Relaxed structures from a DFT study of a C dangling bond (backed by three C) near the interface of SiO2 on diamond(111)

They can include metastable forms and reference structures, such as a clean host or a free molecule. Learned potentials proposed many of the starting structures, and made any amorphous part.

A periodic cell (C200H3O66Si24, charge -1), relaxed in r2SCAN:
293
Lattice="10.0686 0 0 1.2586 10.8996 0 0.5318 0.5294 20.6019" pbc="T T T"
C 0.136 0.129 0.698
C 2.666 0.126 0.714
C 5.168 0.11 0.666
C 7.688 0.123 0.689
C 1.391 2.315 0.71
C 3.912 2.31 0.678
C 6.428 2.302 0.683
C 8.963 2.307 0.732
C 2.639 4.503 0.727
C 5.166 4.494 0.697
C 7.695 4.478 0.694
C 10.202 4.483 0.75
C 8.931 6.642 0.734
C 1.376 6.658 0.682
C 3.897 6.686 0.724
C 6.423 6.676 0.709
C 5.166 8.844 0.733
C 7.675 8.832 0.708
C 10.197 8.839 0.677
C 2.659 8.853 0.686
C 2.655 1.581 1.212
C 5.168 1.574 1.17
C 7.689 1.575 1.215
C 10.209 1.579 1.223
C 1.385 3.766 1.248
C 3.91 3.765 1.212
C 6.425 3.759 1.201
C 8.952 3.761 1.246
C 2.64 5.949 1.212
C 5.163 5.945 1.237
C 7.676 5.93 1.214
C 10.199 5.927 1.243
C 1.393 8.119 1.184
C 3.91 8.13 1.229
C 6.418 8.121 1.23
C 8.937 8.112 1.216
C 2.654 10.301 1.231
C 5.173 10.293 1.218
C 7.684 10.294 1.218
C 10.203 10.294 1.19
C 5.168 1.577 2.74
C 1.392 8.119 2.748
C 10.202 10.294 2.747
C 2.654 1.582 2.76
C 7.684 1.576 2.756
C 10.207 1.578 2.764
C 1.393 3.758 2.778
C 3.91 3.76 2.758
C 6.424 3.758 2.754
C 8.94 3.759 2.775
C 2.643 5.945 2.761
C 5.165 5.94 2.77
C 7.678 5.933 2.762
C 10.203 5.941 2.774
C 3.903 8.124 2.767
C 6.427 8.118 2.767
C 8.943 8.118 2.76
C 2.652 10.299 2.766
C 5.173 10.304 2.761
C 7.684 10.298 2.759
C 8.943 0.849 3.268
C 1.395 0.854 3.278
C 3.912 0.855 3.271
C 6.426 0.853 3.267
C 2.652 3.033 3.281
C 5.167 3.03 3.266
C 7.682 3.03 3.276
C 10.202 3.031 3.287
C 1.391 5.214 3.287
C 3.905 5.213 3.274
C 6.422 5.21 3.277
C 8.941 5.212 3.283
C 2.647 7.396 3.276
C 5.165 7.395 3.281
C 7.683 7.39 3.276
C 10.203 7.394 3.275
C 1.391 9.571 3.268
C 3.911 9.576 3.28
C 6.427 9.573 3.278
C 8.944 9.571 3.271
C 8.942 0.849 4.811
C 1.393 0.853 4.818
C 3.911 0.855 4.818
C 6.425 0.853 4.812
C 2.652 3.032 4.823
C 5.166 3.03 4.816
C 7.681 3.03 4.817
C 10.201 3.03 4.823
C 1.393 5.214 4.824
C 3.906 5.212 4.815
C 6.423 5.211 4.817
C 8.941 5.213 4.819
C 2.649 7.394 4.817
C 5.166 7.394 4.819
C 7.685 7.392 4.817
C 10.204 7.395 4.818
C 1.391 9.572 4.812
C 3.91 9.575 4.821
C 6.427 9.574 4.817
C 8.945 9.572 4.815
C 1.392 2.304 5.336
C 3.908 2.306 5.338
C 6.424 2.303 5.332
C 8.94 2.301 5.33
C 2.651 4.487 5.337
C 5.164 4.484 5.329
C 7.681 4.485 5.329
C 10.202 4.486 5.332
C 1.394 6.668 5.336
C 3.907 6.663 5.33
C 6.424 6.667 5.33
C 8.944 6.666 5.33
C 2.649 8.847 5.331
C 5.169 8.847 5.333
C 7.686 8.848 5.329
C 10.205 8.846 5.332
C 3.91 11.029 5.335
C 6.428 11.029 5.329
C 8.942 11.025 5.329
C 11.458 11.026 5.326
C 1.391 2.303 6.877
C 3.905 2.306 6.887
C 6.423 2.302 6.877
C 8.94 2.3 6.873
C 2.651 4.489 6.881
C 5.165 4.485 6.873
C 7.683 4.486 6.864
C 10.202 4.486 6.867
C 1.395 6.668 6.879
C 3.908 6.666 6.871
C 6.427 6.669 6.87
C 8.945 6.665 6.868
C 2.652 8.848 6.873
C 5.168 8.849 6.872
C 7.686 8.849 6.869
C 10.207 8.845 6.875
C 3.908 11.026 6.878
C 6.424 11.027 6.87
C 8.941 11.023 6.876
C 11.461 11.024 6.865
C 2.645 1.578 7.401
C 5.164 1.577 7.395
C 7.68 1.573 7.397
C 10.2 1.573 7.387
C 1.392 3.76 7.383
C 3.906 3.762 7.401
C 6.424 3.759 7.379
C 8.94 3.756 7.372
C 2.651 5.943 7.4
C 5.169 5.938 7.385
C 7.682 5.941 7.38
C 10.206 5.94 7.383
C 1.399 8.119 7.398
C 3.907 8.115 7.38
C 6.432 8.127 7.385
C 8.946 8.119 7.377
C 2.643 10.303 7.387
C 5.173 10.303 7.387
C 7.68 10.302 7.391
C 10.204 10.298 7.386
C 5.155 1.576 8.942
C 10.2 1.573 8.932
C 1.388 3.76 8.917
C 6.426 3.76 8.912
C 8.941 3.764 8.9
C 5.176 5.946 8.927
C 7.692 5.936 8.92
C 10.199 5.935 8.922
C 6.435 8.127 8.929
C 8.947 8.115 8.909
C 3.913 8.164 8.924
C 2.685 10.277 8.943
C 5.13 10.279 8.938
C 7.677 10.299 8.942
C 10.206 10.294 8.928
C 2.641 1.576 8.957
C 7.68 1.574 8.954
C 3.905 3.764 8.959
C 2.65 5.947 8.958
C 1.403 8.116 8.958
C 3.884 0.841 9.449
C 5.16 3.031 9.447
C 7.696 3.033 9.428
C 10.184 3.031 9.415
C 6.438 5.218 9.442
C 8.944 5.209 9.405
C 5.181 7.42 9.403
C 7.689 7.383 9.44
C 10.21 7.38 9.441
C 3.91 9.572 9.429
C 8.943 9.575 9.429
C 1.392 0.837 9.464
C 8.938 0.848 9.454
C 6.415 0.852 9.474
C 2.643 3.033 9.467
C 1.381 5.216 9.454
C 3.914 5.221 9.463
C 2.67 7.411 9.471
C 1.408 9.563 9.452
C 6.408 9.573 9.46
H 8.942 5.201 10.49
O 7.747 3.052 10.833
O 10.123 3.056 10.816
O 5.253 7.457 10.784
O 8.944 9.58 10.841
O 1.394 0.837 10.896
O 8.922 0.842 10.861
O 3.831 0.852 10.855
O 6.393 0.853 10.903
O 2.631 3.047 10.889
O 5.157 3.033 10.864
O 1.319 5.22 10.882
O 3.937 5.243 10.888
O 6.496 5.213 10.876
O 7.716 7.331 10.861
O 10.209 7.327 10.855
O 2.693 7.441 10.907
O 1.414 9.527 10.87
O 6.391 9.559 10.893
Si 1.321 3.735 11.513
Si 6.46 3.721 11.494
Si 4.025 6.752 11.483
Si 8.969 8.118 11.489
Si 6.335 11.032 11.539
Si 11.441 10.989 11.522
O 4.448 6.798 13.025
O 1.071 3.64 13.088
O 6.541 3.608 13.083
O 9.027 8.266 13.078
O 11.325 10.937 13.124
O 6.193 11.088 13.153
O 7.171 6.785 14.091
Si 5.542 6.566 14.18
Si 5.836 3.629 14.532
Si 8.479 7.708 14.474
Si 0.829 3.328 14.641
Si 4.9 0.785 14.66
O 4.766 2.416 14.661
O 5.16 5.078 14.709
Si 11.5 11.143 14.706
O 0.747 1.744 14.953
O 9.504 3.927 15.221
O 9.742 6.935 15.179
O 6.352 0.558 15.308
O 2.1 4.052 15.336
O 5.132 7.638 15.292
O 2.555 10.135 15.291
O 8.175 8.937 15.503
O 10.121 10.829 15.511
O 5.024 10.966 15.589
O 6.968 3.596 15.677
Si 8.626 10.427 15.993
Si 8.335 4.121 16.325
Si 3.761 10.274 16.354
O 3.191 6.29 16.509
Si 2.365 4.91 16.671
Si 9.84 6.465 16.734
Si 4.413 7.337 16.684
O 8.41 5.67 16.879
O 3.989 8.838 17.092
O 10.961 5.372 17.166
O 10.254 7.763 17.646
O 8.43 10.6 17.6
O 3.275 11.152 17.636
O 8.467 3.248 17.675
O 3.103 3.861 17.666
O 5.509 6.658 17.67
Si 8.289 3.493 19.241
Si 3.177 3.621 19.245
Si 10.628 7.862 19.221
Si 8.259 10.771 19.187
Si 3.207 10.896 19.22
Si 5.666 6.533 19.252
O 5.686 0.578 19.833
O 1.867 7.139 19.847
O 10.711 9.352 19.84
O 0.664 0.674 19.892
O 3.244 0.65 19.907
O 8.232 0.651 19.873
O 6.966 2.822 19.868
O 9.564 2.846 19.942
O 1.896 2.888 19.889
O 4.448 2.855 19.858
O 5.692 5.042 19.867
O 8.279 4.993 19.864
O 3.125 5.074 19.925
O 9.431 7.1 19.944
O 4.417 7.277 19.923
O 6.941 7.258 19.893
O 8.179 9.325 19.895
O 3.24 9.399 19.857
H 5.698 9.372 20.249
H 10.733 5.009 20.267

A periodic cell (C200H3O66Si24, charge +1), relaxed in r2SCAN:
293
Lattice="10.0686 0 0 1.2586 10.8996 0 0.5318 0.5294 20.6019" pbc="T T T"
C 0.135 0.13 0.697
C 2.665 0.126 0.712
C 5.168 0.111 0.665
C 7.688 0.123 0.689
C 1.391 2.316 0.709
C 3.913 2.31 0.678
C 6.428 2.302 0.684
C 8.964 2.307 0.733
C 2.64 4.502 0.725
C 5.167 4.494 0.696
C 7.696 4.477 0.693
C 8.931 6.641 0.732
C 1.377 6.657 0.68
C 3.898 6.685 0.721
C 6.424 6.675 0.707
C 5.167 8.844 0.732
C 7.676 8.832 0.706
C 10.197 8.839 0.675
C 2.659 8.853 0.683
C 10.202 4.483 0.75
C 2.655 1.581 1.212
C 5.169 1.574 1.171
C 7.689 1.574 1.218
C 10.209 1.58 1.223
C 1.385 3.766 1.247
C 3.911 3.765 1.212
C 6.425 3.759 1.202
C 8.952 3.761 1.247
C 2.64 5.949 1.21
C 5.164 5.944 1.236
C 7.677 5.93 1.213
C 10.199 5.927 1.242
C 1.393 8.118 1.183
C 3.91 8.129 1.226
C 6.419 8.121 1.228
C 8.937 8.111 1.215
C 2.654 10.301 1.23
C 5.174 10.293 1.215
C 7.685 10.294 1.218
C 10.203 10.295 1.19
C 5.168 1.577 2.739
C 1.392 8.119 2.745
C 10.201 10.294 2.745
C 2.654 1.583 2.758
C 7.684 1.576 2.758
C 10.207 1.579 2.763
C 1.393 3.758 2.777
C 3.911 3.76 2.758
C 6.425 3.758 2.754
C 8.94 3.759 2.775
C 2.643 5.944 2.759
C 5.165 5.939 2.768
C 7.679 5.932 2.761
C 10.203 5.94 2.772
C 3.904 8.123 2.763
C 6.428 8.117 2.764
C 8.943 8.118 2.758
C 2.652 10.3 2.763
C 5.174 10.304 2.758
C 7.685 10.299 2.757
C 8.944 0.848 3.268
C 1.394 0.854 3.274
C 3.912 0.856 3.267
C 6.425 0.852 3.267
C 2.653 3.034 3.28
C 5.168 3.03 3.265
C 7.682 3.03 3.276
C 10.202 3.031 3.286
C 1.391 5.214 3.285
C 3.905 5.214 3.273
C 6.423 5.209 3.276
C 8.941 5.212 3.282
C 2.647 7.395 3.27
C 5.166 7.394 3.275
C 7.684 7.389 3.274
C 10.203 7.394 3.273
C 1.39 9.571 3.263
C 3.911 9.575 3.272
C 6.428 9.573 3.273
C 8.944 9.571 3.269
C 1.392 0.855 4.814
C 3.912 0.857 4.813
C 6.425 0.853 4.813
C 8.941 0.85 4.813
C 2.652 3.033 4.822
C 5.167 3.03 4.815
C 7.681 3.03 4.817
C 10.201 3.031 4.822
C 1.393 5.214 4.822
C 3.906 5.211 4.816
C 6.424 5.21 4.816
C 8.941 5.213 4.818
C 2.647 7.392 4.812
C 5.167 7.391 4.814
C 7.686 7.391 4.814
C 10.204 7.394 4.816
C 1.389 9.572 4.808
C 3.91 9.575 4.813
C 6.429 9.574 4.812
C 8.945 9.573 4.813
C 1.392 2.306 5.334
C 3.908 2.308 5.336
C 6.424 2.304 5.332
C 8.94 2.301 5.331
C 2.651 4.488 5.337
C 5.164 4.484 5.329
C 7.682 4.485 5.329
C 10.201 4.486 5.332
C 1.392 6.667 5.333
C 3.907 6.666 5.324
C 6.426 6.665 5.328
C 8.944 6.665 5.329
C 2.647 8.845 5.314
C 5.171 8.845 5.315
C 7.687 8.847 5.326
C 10.204 8.845 5.329
C 3.91 11.031 5.318
C 6.425 11.027 5.324
C 8.942 11.025 5.33
C 11.461 11.024 5.322
C 1.39 2.306 6.875
C 3.906 2.308 6.884
C 6.423 2.303 6.877
C 8.939 2.301 6.873
C 2.651 4.488 6.881
C 5.164 4.484 6.872
C 7.682 4.485 6.865
C 10.201 4.486 6.867
C 1.393 6.667 6.877
C 3.908 6.66 6.875
C 6.428 6.666 6.868
C 8.945 6.664 6.868
C 2.648 8.845 6.86
C 5.172 8.847 6.857
C 7.688 8.848 6.866
C 10.205 8.845 6.873
C 3.908 11.031 6.865
C 6.429 11.03 6.875
C 8.941 11.025 6.876
C 11.455 11.027 6.872
C 3.909 8.123 7.336
C 2.653 10.297 7.344
C 5.165 10.298 7.342
C 2.644 1.584 7.399
C 5.163 1.58 7.397
C 7.679 1.575 7.398
C 10.2 1.577 7.389
C 1.391 3.762 7.385
C 3.905 3.763 7.403
C 6.423 3.759 7.381
C 8.94 3.756 7.375
C 2.648 5.943 7.401
C 5.171 5.936 7.385
C 7.682 5.939 7.382
C 10.205 5.939 7.385
C 1.394 8.116 7.396
C 6.437 8.124 7.381
C 8.945 8.116 7.379
C 7.682 10.299 7.392
C 10.201 10.296 7.389
C 5.157 1.579 8.943
C 10.197 1.577 8.933
C 1.387 3.763 8.919
C 6.425 3.76 8.915
C 8.94 3.764 8.903
C 5.176 5.943 8.927
C 7.692 5.934 8.924
C 10.197 5.934 8.925
C 3.912 8.136 8.923
C 6.439 8.124 8.926
C 8.946 8.114 8.911
C 5.153 10.294 8.941
C 7.679 10.3 8.944
C 10.201 10.295 8.931
C 2.64 1.583 8.955
C 7.679 1.577 8.954
C 3.904 3.764 8.961
C 2.648 5.945 8.959
C 1.397 8.114 8.957
C 2.658 10.292 8.952
C 3.908 9.573 9.178
C 7.695 3.036 9.434
C 10.185 3.036 9.423
C 8.943 5.207 9.412
C 5.194 7.412 9.404
C 7.693 7.379 9.446
C 10.203 7.377 9.448
C 8.941 9.569 9.439
C 1.391 0.853 9.47
C 3.882 0.857 9.454
C 6.416 0.853 9.477
C 8.935 0.851 9.458
C 2.64 3.041 9.475
C 5.16 3.034 9.455
C 1.378 5.217 9.461
C 3.912 5.222 9.466
C 6.438 5.215 9.45
C 2.657 7.406 9.476
C 1.393 9.555 9.459
C 6.419 9.565 9.466
H 8.941 5.198 10.497
O 3.822 0.818 10.849
O 7.744 3.058 10.835
O 10.131 3.05 10.819
O 5.227 7.479 10.775
O 8.943 9.573 10.846
O 1.396 0.805 10.888
O 8.916 0.845 10.861
O 6.398 0.853 10.902
O 2.625 3.04 10.89
O 5.158 3.028 10.866
O 1.327 5.223 10.884
O 3.93 5.239 10.887
O 6.482 5.215 10.878
O 7.708 7.339 10.86
O 10.21 7.335 10.856
O 2.726 7.47 10.898
O 1.436 9.54 10.865
O 6.361 9.575 10.885
Si 1.319 3.74 11.535
Si 6.46 3.721 11.514
Si 4.032 6.726 11.511
Si 8.965 8.11 11.513
Si 11.417 11.002 11.552
Si 6.355 11.052 11.568
O 4.465 6.816 13.029
O 1.07 3.64 13.096
O 6.536 3.598 13.092
O 9.023 8.264 13.088
O 11.33 10.93 13.134
O 6.185 11.094 13.158
O 7.172 6.787 14.093
Si 5.55 6.567 14.211
Si 8.481 7.703 14.501
Si 5.832 3.627 14.551
Si 4.903 0.786 14.688
O 4.761 2.413 14.663
Si 0.828 3.332 14.663
O 5.148 5.075 14.695
Si 11.506 11.142 14.734
O 0.751 1.743 14.946
O 9.496 3.924 15.221
O 9.748 6.933 15.184
O 6.368 0.558 15.293
O 2.102 4.058 15.337
O 5.125 7.643 15.304
O 2.569 10.132 15.287
O 8.171 8.939 15.509
O 10.125 10.821 15.516
O 5.032 10.954 15.598
O 6.964 3.606 15.685
Si 8.628 10.427 16.004
Si 8.334 4.125 16.336
Si 3.764 10.269 16.368
O 3.189 6.291 16.511
Si 2.366 4.91 16.68
Si 9.845 6.464 16.744
Si 4.407 7.336 16.702
O 8.41 5.675 16.881
O 3.987 8.838 17.108
O 10.959 5.365 17.174
O 10.259 7.766 17.646
O 8.424 10.609 17.603
O 3.271 11.157 17.636
O 8.468 3.246 17.678
O 3.107 3.857 17.666
O 5.511 6.651 17.67
Si 8.29 3.492 19.243
Si 3.179 3.619 19.244
Si 10.63 7.863 19.221
Si 8.257 10.773 19.19
Si 3.205 10.897 19.22
Si 5.67 6.53 19.252
O 5.685 0.579 19.838
O 10.712 9.354 19.844
O 0.663 0.675 19.896
O 3.243 0.651 19.909
O 8.232 0.652 19.877
O 6.968 2.82 19.873
O 9.564 2.845 19.946
O 1.897 2.887 19.892
O 4.449 2.854 19.863
O 5.693 5.04 19.871
O 8.279 4.993 19.867
O 3.127 5.072 19.927
O 1.869 7.14 19.85
O 9.432 7.101 19.945
O 4.42 7.275 19.924
O 6.944 7.257 19.896
O 8.179 9.326 19.896
O 3.24 9.4 19.859
H 5.699 9.371 20.248
H 10.733 5.008 20.267

A periodic cell (C200H3O66Si24, charge +1), relaxed in HSE06:
293
Lattice="10.0686 0 0 1.2586 10.8996 0 0.5318 0.5294 20.6019" pbc="T T T"
C 0.136 0.129 0.712
C 2.664 0.126 0.729
C 5.168 0.11 0.679
C 7.686 0.122 0.704
C 1.39 2.316 0.727
C 3.91 2.312 0.695
C 6.428 2.303 0.7
C 8.961 2.307 0.747
C 2.638 4.501 0.744
C 5.165 4.496 0.713
C 7.694 4.477 0.711
C 1.374 6.657 0.699
C 3.896 6.685 0.742
C 6.421 6.676 0.726
C 7.675 8.833 0.722
C 10.196 8.836 0.692
C 2.659 8.853 0.701
C 10.2 4.483 0.773
C 8.93 6.641 0.752
C 5.165 8.844 0.754
C 2.654 1.582 1.229
C 5.168 1.574 1.186
C 7.688 1.574 1.231
C 10.208 1.579 1.237
C 3.909 3.766 1.229
C 6.424 3.76 1.219
C 2.639 5.949 1.229
C 7.674 5.93 1.231
C 1.392 8.118 1.201
C 3.909 8.13 1.245
C 6.418 8.121 1.246
C 8.936 8.111 1.232
C 2.653 10.301 1.245
C 5.173 10.294 1.232
C 7.684 10.294 1.233
C 10.202 10.294 1.204
C 1.384 3.766 1.266
C 8.95 3.761 1.263
C 5.162 5.945 1.255
C 10.197 5.928 1.261
C 5.167 1.577 2.748
C 2.653 1.583 2.769
C 7.683 1.575 2.767
C 10.206 1.578 2.773
C 1.393 3.758 2.789
C 3.909 3.76 2.769
C 6.424 3.758 2.764
C 8.939 3.758 2.786
C 2.642 5.944 2.771
C 5.164 5.939 2.78
C 7.678 5.932 2.772
C 10.202 5.94 2.785
C 1.391 8.119 2.756
C 3.903 8.123 2.776
C 6.427 8.117 2.776
C 8.942 8.118 2.769
C 2.651 10.3 2.773
C 5.173 10.305 2.769
C 7.684 10.299 2.768
C 10.201 10.294 2.755
C 8.943 0.848 3.275
C 1.393 0.854 3.282
C 3.912 0.856 3.276
C 6.424 0.852 3.274
C 2.652 3.033 3.289
C 5.167 3.03 3.274
C 7.681 3.029 3.284
C 10.201 3.03 3.294
C 1.39 5.214 3.295
C 3.904 5.214 3.282
C 6.422 5.209 3.285
C 8.939 5.211 3.291
C 2.646 7.395 3.28
C 5.165 7.394 3.285
C 7.683 7.389 3.283
C 10.202 7.394 3.282
C 1.39 9.571 3.271
C 3.91 9.576 3.281
C 6.427 9.574 3.281
C 8.944 9.571 3.277
C 8.941 0.85 4.815
C 1.392 0.855 4.817
C 3.912 0.858 4.816
C 6.425 0.853 4.816
C 2.652 3.033 4.825
C 5.166 3.03 4.817
C 7.68 3.029 4.82
C 10.2 3.03 4.825
C 1.392 5.213 4.826
C 3.906 5.211 4.819
C 6.423 5.21 4.819
C 8.941 5.212 4.821
C 2.647 7.392 4.815
C 5.167 7.391 4.817
C 7.686 7.391 4.817
C 10.203 7.394 4.819
C 1.389 9.572 4.81
C 3.91 9.575 4.816
C 6.429 9.575 4.815
C 8.945 9.573 4.816
C 1.391 2.306 5.335
C 3.908 2.308 5.337
C 6.423 2.303 5.332
C 8.94 2.301 5.331
C 2.651 4.488 5.338
C 5.164 4.484 5.33
C 7.681 4.484 5.329
C 10.201 4.486 5.332
C 1.392 6.667 5.334
C 3.906 6.666 5.327
C 6.425 6.665 5.329
C 8.944 6.665 5.33
C 2.646 8.846 5.315
C 5.171 8.846 5.316
C 7.687 8.847 5.326
C 10.203 8.845 5.329
C 3.909 11.031 5.319
C 6.425 11.027 5.326
C 8.941 11.024 5.33
C 11.461 11.024 5.323
C 1.39 2.306 6.871
C 3.906 2.308 6.88
C 6.423 2.303 6.871
C 8.939 2.301 6.868
C 2.651 4.488 6.876
C 5.164 4.484 6.868
C 7.683 4.485 6.859
C 10.201 4.486 6.862
C 1.394 6.667 6.871
C 3.909 6.66 6.87
C 6.428 6.666 6.863
C 8.945 6.664 6.862
C 2.647 8.845 6.852
C 5.173 8.846 6.851
C 7.688 8.848 6.861
C 10.206 8.845 6.867
C 3.908 11.032 6.858
C 6.43 11.03 6.869
C 8.941 11.025 6.87
C 11.455 11.027 6.866
C 3.909 8.125 7.328
C 2.654 10.297 7.337
C 5.164 10.297 7.335
C 2.644 1.584 7.392
C 5.163 1.58 7.389
C 7.679 1.574 7.39
C 10.2 1.577 7.382
C 1.391 3.762 7.378
C 3.905 3.763 7.397
C 6.424 3.759 7.373
C 8.941 3.756 7.367
C 2.648 5.942 7.394
C 5.172 5.936 7.378
C 7.682 5.939 7.374
C 10.205 5.939 7.377
C 1.395 8.116 7.388
C 6.437 8.124 7.374
C 8.946 8.116 7.37
C 7.683 10.299 7.385
C 10.201 10.296 7.381
C 2.64 1.584 8.943
C 5.158 1.579 8.929
C 7.679 1.575 8.94
C 10.197 1.576 8.92
C 1.388 3.763 8.907
C 3.905 3.765 8.949
C 6.426 3.759 8.9
C 8.941 3.763 8.889
C 2.649 5.945 8.945
C 5.177 5.942 8.914
C 7.692 5.934 8.909
C 10.198 5.934 8.91
C 1.398 8.113 8.942
C 3.913 8.132 8.907
C 6.441 8.125 8.912
C 8.947 8.114 8.897
C 2.656 10.293 8.934
C 5.157 10.296 8.925
C 7.68 10.3 8.93
C 10.201 10.295 8.917
C 3.909 9.573 9.14
C 8.936 0.849 9.443
C 3.883 0.858 9.44
C 5.162 3.035 9.44
C 7.696 3.035 9.417
C 10.187 3.036 9.411
C 1.379 5.216 9.446
C 6.44 5.214 9.435
C 8.944 5.207 9.392
C 5.196 7.412 9.388
C 7.695 7.379 9.431
C 10.204 7.377 9.432
C 1.393 9.555 9.443
C 8.942 9.567 9.425
C 1.391 0.852 9.457
C 6.416 0.852 9.462
C 2.639 3.042 9.463
C 3.913 5.223 9.453
C 2.659 7.405 9.463
C 6.42 9.566 9.453
H 8.942 5.199 10.477
O 3.825 0.816 10.827
O 8.921 0.841 10.839
O 5.163 3.029 10.842
O 7.746 3.057 10.808
O 10.135 3.052 10.8
O 7.712 7.339 10.835
O 10.21 7.335 10.831
O 5.226 7.484 10.752
O 1.44 9.54 10.839
O 8.944 9.568 10.824
O 1.394 0.799 10.864
O 6.395 0.851 10.877
O 2.62 3.043 10.869
O 1.327 5.223 10.858
O 3.933 5.245 10.864
O 6.485 5.21 10.853
O 2.733 7.47 10.874
O 6.36 9.58 10.861
Si 1.319 3.745 11.518
Si 6.466 3.717 11.49
Si 4.039 6.728 11.494
Si 8.967 8.107 11.492
Si 11.417 10.997 11.533
Si 6.357 11.053 11.551
O 4.479 6.825 13.01
O 6.553 3.583 13.065
O 1.074 3.668 13.082
O 9.03 8.254 13.068
O 11.329 10.914 13.115
O 6.19 11.099 13.142
O 7.181 6.804 14.078
Si 5.563 6.567 14.192
Si 5.856 3.62 14.526
Si 8.491 7.714 14.488
O 4.779 2.413 14.642
Si 0.831 3.337 14.646
Si 4.888 0.786 14.676
O 5.175 5.068 14.651
Si 11.487 11.149 14.714
O 0.739 1.747 14.898
O 9.511 3.923 15.231
O 9.753 6.952 15.184
O 6.332 0.544 15.317
O 2.112 4.031 15.34
O 5.14 7.618 15.304
O 2.537 10.147 15.3
O 8.186 8.949 15.496
O 10.101 10.853 15.495
O 4.997 10.966 15.568
O 6.984 3.607 15.664
Si 8.62 10.434 16.012
Si 8.344 4.127 16.338
Si 3.748 10.271 16.363
O 3.216 6.26 16.501
Si 2.373 4.895 16.676
Si 9.853 6.471 16.739
Si 4.412 7.325 16.697
O 8.423 5.678 16.869
O 10.972 5.374 17.149
O 3.973 8.827 17.072
O 8.43 10.605 17.617
O 8.45 3.267 17.694
O 3.088 3.854 17.69
O 5.504 6.671 17.698
O 10.261 7.752 17.67
O 3.284 11.137 17.655
Si 10.626 7.857 19.245
Si 8.258 10.771 19.208
Si 3.209 10.894 19.242
Si 8.285 3.497 19.264
Si 3.172 3.621 19.268
Si 5.664 6.537 19.278
O 3.241 0.649 19.934
O 5.689 0.577 19.862
O 8.228 0.649 19.9
O 0.667 0.671 19.917
O 6.968 2.824 19.898
O 1.896 2.889 19.921
O 4.442 2.858 19.888
O 5.69 5.048 19.898
O 8.276 4.991 19.897
O 1.862 7.139 19.881
O 6.937 7.258 19.924
O 8.178 9.329 19.921
O 10.71 9.345 19.871
O 3.24 9.402 19.887
O 9.558 2.848 19.966
O 3.124 5.07 19.954
O 9.431 7.1 19.973
O 4.417 7.276 19.954
H 10.732 5.009 20.291
H 5.697 9.371 20.271
